Relaxed structures from a DFT study of the reaction B-O + HCl → B-Cl + H-O of one molecule with one B-O bond in borosilicate glass with four B to 15 Si (modelled as Si30B8O72)

They can include metastable forms, forms that only their symmetry keeps from distorting, and reference structures, such as a clean host or a free molecule. Many lattices were held, and may come from another functional. Learned potentials proposed many of the starting structures, and made any amorphous part.

A cell of the film with the gas or its products, at a minimum along the reaction's path (8 B, 1 Cl, 1 H, 72 O and 30 Si atoms), relaxed in r2SCAN+rVV10:
112
Lattice="11.9836 0.0909 0.2505 0.0905 11.5842 0.0179 0.25 0.0179 11.8101" pbc="T T T"
Si 3.226 8.188 0.138
Si 0.665 1.604 0.2
Si 0.999 10.202 0.164
Si 10.094 10.117 0.28
O 11.043 1.843 0.365
O 8.897 2.734 0.547
O 6.683 7.887 0.497
O 1.08 0.125 0.703
O 2.268 9.366 0.671
O 11.547 9.701 0.911
B 10.067 2.367 1.158
O 1.284 2.717 1.17
Si 8.11 8.118 1.18
O 9.329 11.103 1.332
O 3.506 7.162 1.358
B 9.88 6.068 1.486
O 8.706 6.73 1.746
O 7.929 9.141 2.421
O 10.292 2.551 2.482
O 3.525 2.899 2.493
O 10.609 5.541 2.489
Si 1.909 2.97 2.623
Si 8.713 10.523 2.738
O 5.881 3.89 3.048
Si 3.633 7.362 2.964
O 1.478 4.466 3.086
O 3.374 8.912 3.316
O 5.441 1.295 3.4
O 7.714 11.548 3.444
Si 4.805 2.754 3.456
O 5.111 6.935 3.477
O 1.388 1.879 3.687
O 8.079 3.302 3.677
B 7.073 4.213 3.65
O 2.492 6.51 3.708
O 9.934 10.198 3.719
B 10.716 5.51 3.848
Si 9.657 3.027 3.89
B 2.108 5.247 4.018
O 0.302 11.127 3.971
O 5.39 10.375 4.122
Si 6.21 0.128 4.176
O 2.939 11.34 4.23
O 7.189 5.432 4.259
Si 3.837 10.007 4.392
Si 1.424 0.475 4.466
O 10.402 4.344 4.49
O 11.19 6.594 4.524
Si 5.937 6.36 4.748
O 9.91 1.796 4.881
Si 11.002 10.492 4.876
O 4.365 3.003 4.995
O 2.412 4.732 5.251
O 11.473 9.069 5.482
O 6.553 7.544 5.643
O 4.926 5.501 5.671
Si 10.79 7.618 5.705
O 9.182 7.775 5.686
O 6.468 0.447 5.755
Si 3.862 4.293 5.825
O 3.669 9.389 5.884
O 1.206 0.721 6.042
B 9.813 1.101 6.046
O 10.334 11.384 6.073
Si 7.814 8.165 6.434
O 7.635 9.765 6.467
Si 6.756 11.001 7.027
O 11.325 7.06 7.116
O 9.313 1.7 7.161
O 3.74 3.84 7.339
Si 3.877 9.832 7.432
Si 1.477 0.424 7.597
O 5.346 10.48 7.609
O 2.76 10.935 7.807
O 7.906 7.633 7.952
O 7.456 0.167 8.2
O 1.897 1.85 8.226
O 7.137 2.787 8.229
Si 8.229 1.579 8.348
O 1.523 7.21 8.339
O 3.757 8.55 8.402
O 12.192 11.504 8.535
Si 11.905 7.435 8.568
O 6.882 5.36 8.71
Si 3.709 4.333 8.864
O 3.742 5.938 8.88
O 11.509 8.96 8.948
Si 2.949 7.324 9.073
Si 7.475 6.767 9.227
Si 6.594 3.879 9.301
B 1.906 2.446 9.449
O 2.416 3.708 9.608
O 5.021 3.74 9.599
O 11.303 6.362 9.602
Si 11.869 10.376 9.639
O 8.95 1.745 9.799
O 6.33 7.592 10.03
O 9.944 4.155 10.213
O 8.738 6.515 10.201
O 1.206 10.155 10.343
O 1.426 1.754 10.502
Si 10.132 5.743 10.496
O 10.626 10.775 10.624
O 7.397 3.664 10.694
O 2.777 7.509 10.675
Si 8.897 3.04 10.782
B 6.09 8.095 11.265
O 4.92 8.802 11.48
H 5.528 10.655 11.758
Cl 6.215 0.093 11.884
O 9.422 8.806 11.948
O 10.579 5.9 12.032

A cell of the film with the gas or its products, at a minimum along the reaction's path (8 B, 1 Cl, 1 H, 72 O and 30 Si atoms), relaxed in r2SCAN+rVV10:
112
Lattice="11.9836 0.0909 0.2505 0.0905 11.5842 0.0179 0.25 0.0179 11.8101" pbc="T T T"
Si 3.251 8.196 0.141
Si 0.653 1.596 0.215
O 10.373 5.882 0.231
Si 1.013 10.197 0.172
Si 10.108 10.098 0.284
O 11.03 1.822 0.418
O 6.68 7.927 0.52
O 8.9 2.755 0.59
O 1.082 0.119 0.71
O 2.279 9.36 0.684
O 11.56 9.691 0.919
B 10.061 2.364 1.204
O 1.298 2.704 1.176
Si 8.124 8.099 1.189
O 9.324 11.079 1.329
O 3.562 7.174 1.356
B 9.889 6.048 1.486
O 8.697 6.689 1.721
O 7.978 9.107 2.449
O 10.286 2.539 2.529
O 3.55 2.896 2.492
O 10.6 5.523 2.503
Si 1.934 2.964 2.623
Si 8.741 10.505 2.751
Si 3.662 7.37 2.964
O 5.898 3.897 3.066
O 1.502 4.462 3.078
O 3.393 8.92 3.313
O 5.469 1.294 3.404
O 7.729 11.527 3.443
Si 4.825 2.753 3.464
O 5.133 6.949 3.504
O 1.426 1.879 3.7
O 8.081 3.293 3.731
B 7.086 4.215 3.679
O 2.511 6.512 3.685
O 9.973 10.214 3.724
Si 9.66 3.023 3.938
B 10.72 5.504 3.861
B 2.131 5.25 4.004
O 0.339 11.132 3.986
O 5.415 10.371 4.13
Si 6.232 0.125 4.186
O 7.208 5.438 4.278
O 2.971 11.338 4.268
Si 3.863 9.997 4.402
Si 1.457 0.481 4.488
O 10.409 4.347 4.52
O 11.202 6.595 4.52
Si 5.957 6.366 4.772
O 9.92 1.801 4.936
Si 11.04 10.492 4.886
O 4.379 3.003 5.001
O 2.434 4.745 5.24
O 11.51 9.064 5.479
O 4.948 5.498 5.69
O 6.579 7.544 5.674
Si 10.817 7.618 5.706
O 9.21 7.792 5.691
O 6.494 0.443 5.764
Si 3.874 4.296 5.829
O 3.708 9.35 5.883
O 1.229 0.732 6.062
B 9.849 1.086 6.091
O 10.372 11.371 6.091
Si 7.846 8.168 6.454
O 7.66 9.768 6.5
Si 6.77 11.003 7.045
O 11.353 7.053 7.114
O 9.366 1.663 7.224
O 3.728 3.844 7.341
Si 3.9 9.799 7.432
Si 1.505 0.4 7.61
O 5.358 10.471 7.612
O 2.758 10.877 7.794
O 7.961 7.623 7.966
O 7.452 0.179 8.224
O 7.196 2.811 8.242
O 1.968 1.801 8.259
O 1.546 7.192 8.349
Si 8.254 1.576 8.386
O 3.792 8.518 8.405
O 12.21 11.496 8.545
Si 11.928 7.422 8.57
O 6.887 5.379 8.742
Si 3.726 4.307 8.875
O 3.758 5.913 8.916
O 11.533 8.947 8.952
Si 2.971 7.304 9.087
Si 7.507 6.779 9.248
Si 6.622 3.887 9.314
B 1.924 2.417 9.472
O 2.451 3.67 9.638
O 5.049 3.713 9.585
O 11.317 6.346 9.597
Si 11.887 10.364 9.645
O 8.947 1.732 9.852
O 6.38 7.639 10.037
O 9.959 4.144 10.238
O 8.76 6.507 10.229
O 1.221 10.145 10.352
O 1.349 1.765 10.501
Si 10.157 5.733 10.51
O 10.637 10.753 10.627
O 7.409 3.675 10.716
O 2.793 7.509 10.686
Si 8.904 3.041 10.819
Cl 4.742 0.522 11.011
H 4.869 10.818 11.112
B 6.109 8.135 11.27
O 4.929 8.832 11.459
O 9.437 8.785 11.956

A cell of the film after the reaction (8 B, 1 Cl, 1 H, 72 O and 30 Si atoms), relaxed in r2SCAN+rVV10:
112
Lattice="11.9836 0.0909 0.2505 0.0905 11.5842 0.0179 0.25 0.0179 11.8101" pbc="T T T"
Si 0.684 1.597 0.213
Si 3.208 8.177 0.183
Si 0.974 10.206 0.208
O 10.249 5.864 0.268
O 9.239 8.705 0.276
Si 10.069 10.091 0.337
O 11.062 1.8 0.359
O 8.928 2.746 0.491
O 6.663 7.936 0.538
O 1.136 0.126 0.721
O 2.213 9.315 0.714
O 11.534 9.746 0.989
B 10.082 2.373 1.12
O 1.271 2.718 1.19
Si 8.078 8.098 1.259
O 3.613 7.178 1.365
O 9.286 11.085 1.364
B 9.814 6.06 1.537
O 8.622 6.68 1.816
O 10.301 2.597 2.439
O 3.512 2.933 2.499
O 10.595 5.589 2.531
O 7.923 9.121 2.51
Si 1.895 2.977 2.643
Si 8.7 10.513 2.783
Si 3.681 7.36 2.984
O 5.885 3.906 3.054
O 1.448 4.467 3.104
O 5.421 1.301 3.345
O 3.385 8.904 3.331
Si 4.803 2.77 3.446
O 5.142 6.934 3.521
O 7.701 11.562 3.455
O 1.393 1.878 3.71
O 8.083 3.297 3.658
B 7.081 4.213 3.662
O 2.512 6.499 3.664
O 9.928 10.213 3.762
Si 9.664 3.029 3.86
B 10.7 5.521 3.887
B 2.113 5.249 4.01
O 0.308 11.118 3.99
O 5.381 10.387 4.101
Si 6.186 0.149 4.157
O 2.934 11.339 4.246
O 7.203 5.411 4.309
Si 3.837 10.01 4.402
Si 1.42 0.475 4.489
O 10.398 4.334 4.499
O 11.168 6.589 4.593
O 9.931 1.763 4.809
Si 5.961 6.353 4.795
Si 11.005 10.495 4.91
O 4.374 2.999 4.99
O 2.431 4.746 5.241
O 11.473 9.074 5.524
O 6.407 0.492 5.731
O 4.94 5.492 5.705
O 6.562 7.546 5.683
Si 3.871 4.287 5.825
Si 10.784 7.627 5.765
O 9.18 7.809 5.763
O 3.683 9.401 5.898
B 9.834 1.128 6.01
O 1.194 0.715 6.067
O 10.352 11.412 6.099
O 7.596 9.813 6.447
Si 7.798 8.211 6.481
Si 6.733 11.059 7.009
O 9.332 1.784 7.091
O 11.335 7.062 7.169
O 3.72 3.813 7.331
Si 3.878 9.859 7.444
Si 1.46 0.432 7.627
O 5.326 10.549 7.619
O 2.73 10.925 7.833
O 7.856 7.729 8.011
O 7.459 0.271 8.125
O 1.901 1.858 8.241
O 7.171 2.889 8.173
Si 8.249 1.668 8.279
O 1.522 7.256 8.407
O 3.781 8.573 8.416
Si 11.901 7.471 8.617
O 12.179 11.548 8.603
O 6.851 5.435 8.713
Si 3.713 4.333 8.847
O 3.735 5.938 8.823
O 11.504 9.007 8.934
Si 2.982 7.332 9.07
Si 6.603 3.942 9.275
Si 7.406 6.845 9.276
B 1.923 2.454 9.463
O 2.429 3.718 9.616
O 5.033 3.75 9.571
O 8.973 1.803 9.731
O 11.291 6.449 9.693
Si 11.844 10.395 9.68
O 6.25 7.602 10.107
O 9.934 4.219 10.178
O 8.699 6.574 10.217
O 1.182 10.143 10.389
O 1.473 1.754 10.526
Si 10.085 5.801 10.526
Si 8.908 3.081 10.736
O 7.401 3.689 10.664
O 2.883 7.49 10.685
Cl 7.094 10.179 10.69
O 10.598 10.742 10.676
B 6.378 8.496 11.178
H 4.847 9.969 11.4
O 4.868 9.01 11.556

A cell of the film with the gas or its products, at a minimum along the reaction's path (8 B, 1 Cl, 1 H, 72 O and 30 Si atoms), relaxed in r2SCAN+rVV10:
112
Lattice="11.3768 0.2237 0.1267 0.2234 11.6565 -0.1698 0.1243 -0.1699 11.7415" pbc="T T T"
O 6.675 11.691 -0.093
O 10.688 2.847 0.19
O 10.171 5.397 0.513
Si 6.512 5.732 0.508
Si 9.32 6.763 0.465
O 5.588 2.456 0.683
Si 11.31 4.268 0.683
O 3.492 4.116 0.887
O 10.639 10.891 0.861
O 7.834 6.477 1.033
Si 6.39 1.147 1.228
O 9.994 7.871 1.425
Si 4.852 3.615 1.576
O 7.864 1.578 1.719
O 5.858 4.87 1.714
O 0.419 3.852 2.095
Si 10.915 11.103 2.437
O 5.564 0.541 2.495
O 1.042 11.41 2.49
O 2.899 0.829 2.565
B 2.354 11.429 2.82
Si 9.795 8.399 2.937
O 4.491 2.901 2.981
Si 8.662 1.772 3.112
O 9.56 3.111 3.065
Si 4.328 1.292 3.205
O 8.257 8.883 3.18
O 10.763 9.667 3.167
O 9.626 0.477 3.274
Si 11.023 3.601 3.559
O 2.984 10.47 3.582
Cl 2.205 6.856 3.789
O 10.14 7.218 3.975
O 0.376 2.163 4.218
O 7.615 1.993 4.346
O 6.826 6.944 4.257
O 6.864 4.29 4.484
H 1.514 7.71 4.462
Si 7.358 8.467 4.454
O 10.905 4.807 4.607
O 6.142 9.499 4.69
O 4.329 1.062 4.803
B 2.731 10.026 4.847
B 7.072 3.052 5.035
Si 10.158 6.122 5.154
O 1.452 9.746 5.249
Si 7.111 5.703 5.263
B 3.339 1.643 5.541
O 2.154 0.977 5.7
Si 0.611 1.51 5.675
O 8.685 5.684 5.659
O 3.726 9.815 5.743
O 8.299 8.443 5.785
O 3.473 2.92 6.006
O 11.107 0.402 6.08
Si 5.29 9.721 6.059
Si 0.411 10.36 6.317
O 6.721 2.901 6.352
O 10.982 6.704 6.415
O 10.57 9.551 6.497
O 6.2 5.916 6.59
O 0.335 2.62 6.808
O 5.785 11.06 6.829
O 5.575 8.457 7.043
Si 9.068 9.225 6.959
O 3.657 6.714 7.133
O 8.37 10.652 7.176
B 3.844 3.206 7.282
O 9.113 2.834 7.365
Si 5.253 6.921 7.443
B 2.998 5.57 7.467
O 1.659 5.514 7.62
Si 7.537 2.64 7.711
O 3.759 4.465 7.746
O 1.032 10.496 7.798
Si 7.053 11.297 7.816
Si 11.501 6.173 7.855
Si 10.552 3.263 7.976
O 4.286 2.185 8.085
O 7.168 1.179 8.259
O 10.628 4.856 8.252
O 9.017 8.352 8.323
O 7.12 3.687 8.879
O 2.308 0.727 8.976
O 5.46 6.688 9.035
O 11.314 7.332 8.975
Si 1.916 10.918 9.071
O 6.738 10.579 9.228
O 3.133 9.891 9.291
Si 3.605 1.582 9.419
O 10.788 2.462 9.351
Si 10.015 8.112 9.58
O 4.677 0.661 10.175
B 7.545 3.693 10.179
B 3.862 9.224 10.229
O 10.368 9.536 10.254
O 3.1 2.766 10.363
O 3.573 5.357 10.415
Si 4.572 6.627 10.398
O 3.595 7.913 10.443
O 1.016 10.926 10.418
Si 5.817 11.069 10.453
O 8.494 2.811 10.624
Si 9.943 2.111 10.687
O 9.339 7.158 10.695
O 9.743 0.51 10.769
O 4.881 9.831 10.916
O 6.996 4.593 11.018
Si 10.863 10.876 11.006
Si 2.903 4.118 11.194
O 1.323 4.348 11.414
O 5.553 6.62 11.681

A cell of the film after the reaction (8 B, 1 Cl, 1 H, 72 O and 30 Si atoms), relaxed in r2SCAN+rVV10:
112
Lattice="11.3768 0.2237 0.1267 0.2234 11.6565 -0.1698 0.1243 -0.1699 11.7415" pbc="T T T"
O 10.701 2.866 0.214
O 10.173 5.421 0.537
Si 6.532 5.71 0.516
Si 9.302 6.773 0.495
O 5.594 2.45 0.659
Si 11.314 4.292 0.704
O 3.491 4.089 0.874
O 10.735 10.838 0.865
O 7.828 6.475 1.083
Si 6.406 1.149 1.206
O 9.973 7.895 1.45
Si 4.851 3.593 1.565
O 7.874 1.598 1.703
O 5.86 4.845 1.707
O 0.419 3.882 2.117
Si 10.937 11.105 2.442
O 5.586 0.523 2.464
O 2.914 0.792 2.569
O 1.036 11.43 2.574
B 2.381 11.38 2.833
O 4.495 2.869 2.963
Si 9.778 8.402 2.966
Si 8.661 1.768 3.104
O 9.578 3.094 3.074
O 9.603 0.449 3.245
Si 4.345 1.256 3.188
O 8.259 8.922 3.222
O 10.798 9.656 3.211
O 2.985 10.371 3.479
Si 11.028 3.607 3.576
O 10.143 7.227 4.001
Cl 3.021 7.716 3.984
O 0.392 2.176 4.23
O 6.821 6.951 4.239
O 7.619 1.992 4.34
H 0.718 9.241 4.377
O 6.839 4.284 4.461
Si 7.325 8.478 4.473
O 10.893 4.813 4.626
B 2.871 9.481 4.559
O 6.106 9.499 4.712
O 4.38 1.029 4.784
B 7.076 3.056 5.026
O 1.316 9.555 5.099
Si 7.073 5.7 5.242
Si 10.127 6.118 5.175
B 3.405 1.621 5.53
O 8.649 5.67 5.649
O 2.204 0.991 5.688
Si 0.669 1.503 5.668
O 3.634 9.806 5.696
O 8.281 8.429 5.798
O 3.566 2.897 5.998
O 11.185 0.365 6.05
Si 5.187 9.703 6.052
Si 0.424 10.325 6.301
O 6.761 2.926 6.353
O 10.927 6.698 6.45
O 10.526 9.597 6.536
O 6.145 5.912 6.556
O 0.351 2.579 6.824
O 5.683 11.043 6.835
O 5.519 8.447 7.042
Si 9.016 9.232 6.977
O 3.608 6.696 7.182
O 8.286 10.645 7.159
B 3.859 3.187 7.291
O 9.132 2.734 7.404
Si 5.211 6.91 7.435
B 2.957 5.546 7.494
O 1.615 5.484 7.639
Si 7.542 2.613 7.721
O 1.2 10.379 7.691
O 3.715 4.438 7.759
Si 6.962 11.285 7.799
Si 11.458 6.139 7.876
Si 10.566 3.21 7.992
O 4.293 2.178 8.114
O 7.091 1.166 8.242
O 10.595 4.808 8.251
O 8.986 8.362 8.341
O 2.315 0.688 8.947
O 7.153 3.673 8.889
O 5.462 6.663 9.021
O 11.262 7.289 9.004
Si 1.988 10.853 9.02
O 6.675 10.565 9.215
O 3.223 9.865 9.278
Si 3.586 1.567 9.43
O 10.839 2.433 9.376
Si 9.977 8.095 9.598
O 4.642 0.654 10.218
B 7.59 3.671 10.185
B 3.906 9.202 10.258
O 10.35 9.516 10.267
O 1.04 10.833 10.333
O 3.034 2.746 10.356
O 3.58 5.334 10.407
Si 4.585 6.599 10.39
O 3.624 7.895 10.466
Si 5.803 11.066 10.47
O 8.523 2.759 10.609
Si 9.984 2.095 10.709
O 9.291 7.164 10.726
O 9.807 0.493 10.818
O 7.086 4.58 11.041
O 4.89 9.825 10.978
Si 10.907 10.836 11.004
Si 2.892 4.106 11.19
O 1.32 4.376 11.43
O 6.833 11.53 11.619
O 5.579 6.582 11.661

A cell of the film with the gas or its products, at a minimum along the reaction's path (8 B, 1 Cl, 1 H, 72 O and 30 Si atoms), relaxed in r2SCAN+rVV10:
112
Lattice="11.3768 0.2237 0.1267 0.2234 11.6565 -0.1698 0.1243 -0.1699 11.7415" pbc="T T T"
O 10.691 2.844 0.185
O 10.174 5.396 0.511
Si 6.52 5.726 0.487
Si 9.324 6.763 0.455
O 5.596 2.454 0.66
Si 11.314 4.267 0.67
O 10.656 10.891 0.845
O 3.492 4.099 0.858
O 7.836 6.475 1.02
Si 6.411 1.154 1.203
O 9.994 7.88 1.406
Si 4.852 3.608 1.551
O 7.882 1.597 1.693
O 5.858 4.864 1.689
O 0.434 3.852 2.079
Cl 2.162 7.089 2.381
Si 10.921 11.107 2.421
O 5.593 0.539 2.473
O 1.054 11.407 2.473
O 2.928 0.78 2.553
H 2.452 8.33 2.552
B 2.367 11.392 2.794
Si 9.811 8.401 2.922
O 4.485 2.886 2.953
Si 8.675 1.787 3.091
O 9.57 3.131 3.065
O 9.641 0.494 3.249
Si 4.35 1.276 3.183
O 8.272 8.882 3.17
O 10.767 9.676 3.153
Si 11.04 3.608 3.549
O 2.975 10.379 3.519
O 10.153 7.214 3.952
O 0.383 2.164 4.205
O 6.826 6.942 4.237
O 7.621 1.995 4.321
Si 7.371 8.461 4.44
O 6.85 4.285 4.459
O 10.955 4.823 4.592
O 6.156 9.496 4.673
O 4.345 1.043 4.78
B 2.725 9.998 4.822
B 7.077 3.052 5.013
Si 10.173 6.125 5.133
Si 7.119 5.696 5.235
O 1.452 9.769 5.228
B 3.353 1.63 5.513
O 8.698 5.658 5.609
O 2.166 0.966 5.665
Si 0.623 1.506 5.66
O 3.734 9.805 5.705
O 8.307 8.423 5.774
O 3.488 2.909 5.975
Si 5.295 9.716 6.036
O 11.11 0.407 6.075
O 6.746 2.904 6.335
Si 0.415 10.359 6.302
O 10.965 6.706 6.412
O 10.571 9.556 6.484
O 6.225 5.914 6.573
O 0.362 2.615 6.799
O 5.781 11.058 6.807
Si 9.073 9.215 6.945
O 5.578 8.453 7.02
O 3.673 6.695 7.076
O 8.361 10.637 7.154
B 3.849 3.196 7.255
O 9.137 2.819 7.356
B 3.004 5.562 7.432
Si 5.262 6.913 7.415
O 1.666 5.524 7.588
Si 7.559 2.634 7.693
O 3.753 4.452 7.722
Si 11.505 6.172 7.84
O 1.037 10.488 7.785
Si 7.05 11.292 7.794
Si 10.576 3.255 7.966
O 4.291 2.175 8.058
O 7.177 1.173 8.234
O 10.646 4.847 8.242
O 9.026 8.348 8.312
O 7.141 3.682 8.86
O 2.313 0.723 8.955
O 5.449 6.681 9.008
O 11.323 7.324 8.967
Si 1.929 10.911 9.05
O 6.73 10.579 9.206
O 10.812 2.459 9.344
O 3.155 9.892 9.261
Si 3.607 1.583 9.396
Si 10.024 8.105 9.569
O 4.682 0.671 10.161
B 7.563 3.686 10.161
B 3.876 9.23 10.211
O 10.38 9.528 10.244
O 3.097 2.773 10.326
O 3.567 5.362 10.396
Si 4.571 6.627 10.378
O 3.607 7.921 10.43
O 1.038 10.909 10.404
Si 5.822 11.078 10.437
O 8.507 2.797 10.602
Si 9.959 2.104 10.674
O 9.344 7.15 10.681
O 9.765 0.503 10.75
O 4.883 9.845 10.911
O 7.019 4.586 11.002
Si 10.881 10.868 10.99
Si 2.901 4.118 11.169
O 1.321 4.345 11.393
O 6.818 11.529 11.622
O 5.564 6.612 11.652

A cell of the film with the gas or its products, at a minimum along the reaction's path (8 B, 1 Cl, 1 H, 72 O and 30 Si atoms), relaxed in r2SCAN+rVV10:
112
Lattice="11.3768 0.2237 0.1267 0.2234 11.6565 -0.1698 0.1243 -0.1699 11.7415" pbc="T T T"
O 10.698 2.867 0.186
Si 9.319 6.788 0.442
O 10.17 5.42 0.498
Si 6.519 5.748 0.475
O 5.585 2.475 0.654
Si 11.309 4.294 0.666
O 10.666 10.907 0.837
O 3.482 4.126 0.871
O 7.833 6.5 1.009
Si 6.397 1.17 1.196
O 9.998 7.896 1.398
Si 4.853 3.631 1.554
O 7.871 1.609 1.681
O 5.859 4.886 1.677
O 0.432 3.902 2.086
Si 10.927 11.122 2.415
O 5.581 0.559 2.466
O 2.914 0.829 2.541
O 1.052 11.429 2.478
H 2.101 5.349 2.826
B 2.368 11.428 2.796
Si 9.8 8.42 2.913
O 4.49 2.911 2.955
O 9.571 3.137 3.03
Si 8.67 1.796 3.075
O 10.759 9.691 3.145
O 9.635 0.505 3.236
Si 4.34 1.299 3.179
O 8.26 8.897 3.156
Si 11.024 3.624 3.547
O 2.997 10.455 3.54
Cl 2.64 6.147 3.678
O 10.146 7.224 3.934
O 0.382 2.189 4.199
O 6.81 6.965 4.224
O 7.626 2.017 4.31
O 6.841 4.302 4.438
Si 7.36 8.482 4.43
O 10.916 4.831 4.594
O 6.154 9.523 4.671
O 4.344 1.068 4.776
B 2.722 10.016 4.808
B 7.077 3.073 4.998
Si 10.15 6.145 5.127
Si 7.098 5.714 5.217
O 1.445 9.789 5.208
B 3.356 1.654 5.514
O 8.674 5.683 5.602
O 2.166 0.995 5.666
Si 0.624 1.53 5.656
O 3.722 9.793 5.702
O 8.308 8.439 5.756
O 3.495 2.929 5.979
Si 5.283 9.731 6.031
O 11.109 0.432 6.066
O 6.753 2.931 6.322
Si 0.413 10.38 6.284
O 10.941 6.728 6.404
O 6.194 5.924 6.548
O 10.563 9.583 6.472
O 0.361 2.64 6.793
O 5.758 11.075 6.807
Si 9.066 9.239 6.928
O 5.582 8.468 7.014
O 3.656 6.729 7.069
O 8.343 10.657 7.126
B 3.847 3.228 7.258
O 9.14 2.83 7.354
B 2.989 5.593 7.416
Si 5.249 6.931 7.4
O 1.651 5.55 7.572
Si 7.559 2.652 7.683
O 3.741 4.487 7.715
Si 11.492 6.195 7.828
O 1.036 10.507 7.768
Si 7.038 11.312 7.78
Si 10.576 3.276 7.962
O 4.293 2.218 8.072
O 7.166 1.192 8.217
O 10.637 4.869 8.236
O 9.018 8.379 8.301
O 2.315 0.74 8.937
O 7.145 3.699 8.852
O 5.446 6.689 8.991
O 11.313 7.349 8.955
Si 1.927 10.929 9.033
O 6.735 10.6 9.197
O 10.819 2.486 9.344
O 3.148 9.905 9.251
Si 3.604 1.6 9.395
Si 10.017 8.133 9.556
O 4.676 0.682 10.152
B 7.567 3.708 10.152
B 3.871 9.239 10.194
O 10.376 9.553 10.234
O 3.085 2.775 10.344
O 3.574 5.368 10.396
Si 4.572 6.638 10.361
O 3.601 7.928 10.41
O 1.036 10.935 10.387
Si 5.818 11.089 10.425
O 8.515 2.825 10.6
Si 9.964 2.128 10.671
O 9.338 7.178 10.671
O 9.766 0.528 10.751
O 4.884 9.849 10.888
O 7.019 4.609 10.99
Si 10.883 10.89 10.982
Si 2.902 4.13 11.171
O 1.325 4.376 11.404
O 5.562 6.632 11.638
O 6.805 11.544 11.616

A cell of the film after the reaction (8 B, 1 Cl, 1 H, 72 O and 30 Si atoms), relaxed in r2SCAN+rVV10:
112
Lattice="11.3768 0.2237 0.1267 0.2234 11.6565 -0.1698 0.1243 -0.1699 11.7415" pbc="T T T"
O 5.41 6.765 -0.034
O 10.669 2.815 0.181
O 10.16 5.373 0.528
Si 6.499 5.704 0.521
Si 9.311 6.742 0.484
O 5.543 2.442 0.664
Si 11.294 4.236 0.672
O 10.623 10.87 0.829
O 3.466 4.115 0.886
O 7.822 6.448 1.044
H 3.556 10.312 1.009
Si 6.388 1.163 1.213
O 2.621 10.355 1.257
O 9.98 7.854 1.441
Si 4.819 3.594 1.575
O 7.841 1.649 1.704
O 5.844 4.835 1.723
B 2.267 11.409 2.042
O 0.421 3.811 2.076
Si 10.885 11.118 2.403
O 5.57 0.515 2.465
O 0.982 11.508 2.492
O 2.921 0.747 2.561
Si 9.804 8.408 2.948
O 4.455 2.859 2.969
Si 8.642 1.79 3.106
O 9.558 3.119 3.101
O 9.57 0.472 3.23
Si 4.319 1.244 3.183
O 8.259 8.877 3.199
O 10.755 9.691 3.153
Si 11.04 3.588 3.561
Cl 3.219 8.018 3.894
O 10.17 7.236 3.988
O 0.397 2.157 4.21
O 7.59 1.985 4.339
O 6.825 6.934 4.272
O 6.839 4.275 4.508
Si 7.36 8.456 4.471
O 10.963 4.825 4.582
O 6.138 9.484 4.721
O 4.35 0.98 4.77
B 7.05 3.031 5.046
Si 10.186 6.118 5.145
B 2.783 9.223 5.119
Si 7.127 5.689 5.268
O 1.487 9.52 5.283
B 3.376 1.58 5.523
Si 0.651 1.427 5.624
O 8.71 5.655 5.62
O 2.193 0.941 5.699
O 8.299 8.435 5.802
O 3.738 9.847 5.85
O 11.178 0.282 5.951
O 3.548 2.864 5.973
Si 5.322 9.703 6.111
Si 0.463 10.277 6.28
O 6.708 2.858 6.363
O 10.982 6.678 6.431
O 10.586 9.516 6.524
O 6.248 5.906 6.617
O 0.322 2.491 6.795
O 5.823 11.053 6.847
Si 9.085 9.195 6.98
O 3.694 6.706 7.137
O 5.618 8.441 7.092
B 3.883 3.176 7.25
O 8.402 10.626 7.229
O 9.106 2.807 7.354
B 3.026 5.555 7.447
Si 5.291 6.898 7.468
O 1.688 5.511 7.596
Si 7.536 2.618 7.718
O 3.782 4.443 7.696
O 1.084 10.479 7.755
Si 7.08 11.277 7.849
Si 11.518 6.127 7.853
Si 10.563 3.192 7.955
O 4.316 2.178 8.086
O 10.681 4.783 8.227
O 7.187 1.16 8.297
O 9.024 8.296 8.326
O 7.12 3.678 8.874
O 2.321 0.729 8.96
O 11.315 7.263 8.995
Si 1.917 10.926 9.05
O 5.474 6.653 9.06
O 6.724 10.544 9.245
O 10.77 2.406 9.344
O 3.131 9.9 9.32
Si 3.616 1.58 9.41
Si 10.022 8.065 9.585
O 4.68 0.655 10.174
B 7.533 3.683 10.178
O 10.382 9.502 10.228
B 3.854 9.232 10.254
O 3.11 2.761 10.357
O 3.549 5.358 10.412
Si 4.569 6.612 10.411
O 3.619 7.916 10.448
O 0.976 10.961 10.364
Si 5.818 11.07 10.463
O 8.482 2.803 10.626
Si 9.918 2.078 10.679
O 9.334 7.136 10.713
O 9.691 0.48 10.762
O 6.971 4.576 11.018
O 4.859 9.857 10.972
Si 10.842 10.857 10.976
Si 2.886 4.109 11.186
O 1.301 4.317 11.392
O 6.819 11.531 11.637
